Simulation summary

* Gd2La2ON3 (space group Pm): DFT-HSE06 (remark: doubtful: the cell and its end members may not have kept one structure) energy relative to the composition-weighted average of GdLaO2 and GdLaN2 in their R-3m forms -72.15 meV per atom